Computed values

Si(100)-(2×1) with the dangling bond of every dimer atom saturated by one H, C atom (in C4H12N2Sb; bonded to 3 H and N; one of 4 alike) of the adsorbed product of the step Si-H* + Sb(NMe2)3 → Si-Sb(NMe2)2* + HNMe2, coverage 0.85 × 10¹⁴ cm⁻² by r2SCAN on r2SCAN+rVV10 geometries (remark: the product may have lower forms) -> Bader charge of C (ground state) 0.39 e, range of the initial-state C 1s shifts over the like atoms (highest less lowest) 0.05 eV
amorphous InGaZnO4 surface with 6.9 OH groups per nm², band of the Hf-O stretch of O bonded to Hf and two Zn (mixed with the Zn-O stretch of O bonded to Hf and two Zn; skeletal bend at Zn bonded to four O; one mode per cell) at the reacting site after the step O-HfCl3* + H2O → O-HfCl2(OH)* + HCl (earlier: HfCl4 binds at O-H and loses Cl as HCl), cell covering 1.2 square nanometres by DFT-PBEsol (remark: such values missed their lab check in r2SCAN+rVV10; one small patch, and a learned potential made the glass; other bonds also changed, which the equation doesn't show; the product may have lower forms) -> harmonic wavenumber 751 cm-1
amorphous In2O3, In atom (bonded to 5 O and 1 H; to 6 O without the defect; 2.08 Å from the defect) at interstitial H (charge -1; as H on metal; nearest metals In at 1.9 Å, In at 2.1 Å, In at 2.9 Å, In at 3.3 Å and In at 3.4 Å) by LAK on r2SCAN geometries (remark: such values missed their lab check, which had only other elements; a learned potential made the glass; usually not the lowest form at this charge) -> quadrupole coupling C_Q of ¹¹⁵In -276 MHz
O interstitial near the a-Al2O3/β-Ga2O3(-201) interface, inside the amorphous Al2O3 film, 3.1 Å off interface 1, +2 state bonded to 2 aluminum and 1 oxygen, -2 state bonded to 3 aluminum by hybrid DFT (HSE06) (remark: one site in one model; its depth differs with its charge) -> net spin moment (charge state -1) 1 μB, length of the O atom's shortest bond, to Al (charge state -1) 1.834 Å, intrinsic atomic orbital (IAO) charge of the O atom (charge state -1) -0.64 e, largest Hirshfeld spin of one atom, on O (charge state -1) 0.49 μB
bare W(110), band of the antisymmetric W-C stretch of C bonded to O and three W (one mode per cell) at the reacting site after the step Ru(dmbd)(CO)3 → Ru(dmbd)(CO)2* + CO* (dmbd = 2,3-dimethylbutadiene), 1.1 nm² cell by DFT-PBEsol (remark: not checked against measurements; the product may have lower forms) -> infrared intensity (per cell, field normal to the surface) 0.2 km/mol
bare monoclinic HfO2(-111), one impact of a neutral 25 eV Br atom, incident along the normal, aimed at a point 0.1 Å from the highest Hf atom, on a line that passes 1.69 Å from O at the top and 0.10 Å from Hf 0.9 Å below the top, slab at 0 K, depths below the host's highest atom, negative above it by r2SCAN molecular dynamics (remark: the total energy wasn't well conserved; one trajectory, not a mean) -> kinetic energy of the slab (at 53.3 fs) 17.72 eV, kinetic energy of the slab (at 72.8 fs) 14.63 eV, kinetic energy of the slab (at 92.2 fs) 10.10 eV, kinetic energy of the slab (at 113.1 fs) 6.86 eV, kinetic energy of the slab (at 134.4 fs) 6.85 eV, kinetic energy of the slab (at 174.4 fs) 6.10 eV
α-quartz SiO2, B_Si–Hf_Si complex, lowest-energy structure taken separately for each charge by hybrid DFT (HSE06) (remark: the supercell may bias an open shell's anisotropy; it may have changed its form; not checked against measurements) -> change in formation energy at +2% biaxial strain in the (001) plane (charge 0) -36 meV
AlN (000-1) surface, 2×2, Al adatoms, otherwise adsorbate-free, reaction Al(CH3)3(g) → Al(CH3)2* + CH3* (dissociative adsorption; Al(CH3)2 goes to the N rest atom and CH3 to the Al adatom) at an adatom and the nearest rest atom (bare Al and bare N), cell cross-section 1.00 nm² parallel to the surface by r2SCAN+rVV10 (remark: other bonds change too) -> zero-point correction to the reaction energy (from the separated reactants to the product) 0.01 eV
β-Ga2O3 (C2/m, #12), S_O–H_i complex, at the O site with 3 Ga neighbors (average distance 1.91 Å), spin moment 0 μB in the +3 charge state and 1 μB in the +2 charge state by HISS (remark: a lower electronic state was found; one charge is never the lowest (negative U); the pair isn't bound at some charges; from an extrapolated curve; such values missed their lab check) -> relaxation energy (charge +2, from the geometry of charge +3) 2.88 eV
adsorbed N2 on 4H-SiC(0001):H with every surface Si site bearing one H, adsorbed as the whole molecule, 1.02 per square nanometre by r2SCAN+rVV10 -> shortest nonbonded distance from adsorbate N to surface H 3.06 Å, largest change in N-N bond length on adsorption 0.001 Å
MoO2I2 adsorbed on Mo(321) with a precoverage of 7.2 CO nm⁻², 1.11 nm² of surface per periodic cell by rev-vdW-DF2 (remark: this method missed its lab check on clean surfaces; the layer rearranges into a higher form than its reference, and a lower one may exist; it may split as it lands) -> adsorption energy (negative if bound) -4.69 eV, change in adsorption energy from the clean surface (positive if weaker) 2.38 eV
an O vacancy in amorphous In-Al oxide (In:Al = 2:1) by HSE06 (relaxed in HSE06) (remark: a learned potential made the glass; not checked against measurements) -> standard deviation over sites of the lowest single-hop barrier (charge +2, the vacancy moves) 0.29 eV
short-circuited Ir(111)/Hf0.5Zr0.5O2(111)/Ir(111) capacitor with the film in the ferroelectric Pca2_1 phase, 6 cation planes thick, ordered alloy, fcc Ir strained to fit the film, abrupt single-domain model, polarization counted from cubic fluorite, with 1/2 O added and 1/2 H added for each outermost cation at its top interface, polarized away from the top interface, at the interface that the polarization points toward by r2SCAN+rVV10 (remark: not checked against measurements) -> areal density of contacts from the film's O to the electrode's Ir 6.6 per nm², shortest length of contacts from the film's O to the electrode's Ir 2.03 Å, mean length of contacts from the film's O to the electrode's Ir 2.09 Å, areal density of contacts from the film's Zr to the electrode's Ir 15.5 per nm², shortest length of contacts from the film's Zr to the electrode's Ir 2.90 Å, mean length of contacts from the film's Zr to the electrode's Ir 3.33 Å
amorphous In-Ga-Zn oxide (In:Ga:Zn = 3:1:1), O atom (bonded to 3 In at 2.07 to 2.08 Å), defect-free, quenched sample 7 by LAK on r2SCAN geometries (remark: such values missed their lab check; a learned potential made the glass) -> quadrupole coupling C_Q of ¹⁷O 5.13 MHz
HfSiO4 (I41/amd), P on Si's site next to Ti on Hf's site, charge 0, spin 1/2, about C2v symmetry, nucleus: O with 1 Si at 1.62 Å, 1 Hf at 2.10 Å and 1 Ti at 2.14 Å, 2.14 Å from the atom with the most spin, mean of 2 alike by hybrid DFT (HSE06) -> isotropic ¹⁷O hyperfine coupling a 1.95 MHz, axial ¹⁷O hyperfine coupling b (A∥ = a + 2b) -1.63 MHz, net spin on the atom (in its Voronoi cell) 0.009 electrons
adsorbate-free Ru(0001), band of the torsion of CH3 bonded to Ru and Si (2 modes per cell) at the reacting site before the step Cl* + SiMe3* → SiMe3Cl (earlier: SiMe3Cl dissociates at its bond to Cl), cell covering 1.0 square nanometres by r2SCAN+rVV10 (remark: not checked against measurements) -> infrared intensity (per cell, field normal to the surface) 5.7 km/mol